Computed values

ordered Mg$_{0.5}$Zn$_{0.5}$Al$_2$O$_4$ (#160), F$_{O}$ center (next to 2 Al, 1 Mg and 1 Zn), 1 out of 16
functional: HSE
computed largest energy gap near the Fermi level: 4.509 eV
computed energy of the lowest unoccupied state relative to the highest occupied state: 0.000 eV

ordered PtS$_{0.8}$Se$_{1.2}$ (#164)
functional: HSE03
computed largest energy gap near the Fermi level: 0.334 eV
computed energy of the lowest unoccupied state relative to the highest occupied state: 0.334 eV

Al2PSb (I-42d), As substituting for Sb, 1 in 16
functional: GW (G0W0 from r2SCAN)
computed largest energy gap near the Fermi level: 1.729 eV
computed energy of the lowest unoccupied state relative to the highest occupied state: 1.729 eV

CaPb$_7$Se$_8$ (#123), pair in the far arrangement
functional: ωB97X
computed largest energy gap near the Fermi level: 4.489 eV
computed energy of the lowest unoccupied state relative to the highest occupied state: 4.489 eV

Sn$_3$Ge$_4$ (#8), Ge$_{Sn}^{×}$ center (site 1 of 6), 42-site supercell
functional: PBE0
computed largest energy gap near the Fermi level: 0.415 eV
computed energy of the lowest unoccupied state relative to the highest occupied state: 0.415 eV

Tl2MnCl2Br4 (I4/mmm)
functional: r2SCAN+rVV10
computed largest energy gap near the Fermi level: 0.404 eV
computed energy of the lowest unoccupied state relative to the highest occupied state: 0.404 eV

NaCaVO$_4$ (#63), Zr$_{V}$ center, 1 out of 4
functional: DFT-LDA
computed largest energy gap near the Fermi level: 3.378 eV
computed energy of the lowest unoccupied state relative to the highest occupied state: 0.000 eV

FrCrSe2 (R3m), P substituting for Se (site 1 of 2), 1 in 14
functional: MN12-SX
remark: doubtful
computed largest energy gap near the Fermi level: 0.733 eV
computed energy of the lowest unoccupied state relative to the highest occupied state: 0.733 eV
total spin moment per cell: 20 μB
largest local magnetic moment (spin contribution): 3.439 μB

ordered AgGaS$_{0.5}$Te$_{1.5}$ (#5)
functional: HISS
computed largest energy gap near the Fermi level: 1.758 eV
computed energy of the lowest unoccupied state relative to the highest occupied state: 1.758 eV

NaBaCoH$_6$ (#216), Ca$_{Ba}$ center, 1 out of 4
functional: DFT-LDA
computed largest energy gap near the Fermi level: 1.815 eV
computed energy of the lowest unoccupied state relative to the highest occupied state: 1.815 eV

RbFeS$_2$ (#12), Te$_{S}$ center (2-fold site), 1 out of 20
functional: GW (G0W0 from r2SCAN)
computed largest energy gap near the Fermi level: 2.767 eV
computed energy of the lowest unoccupied state relative to the highest occupied state: 2.767 eV

KClF$_6$ (#148), Br$_{Cl}$ center, 1 out of 4
functional: HSE
computed largest energy gap near the Fermi level: 4.466 eV
computed energy of the lowest unoccupied state relative to the highest occupied state: 4.466 eV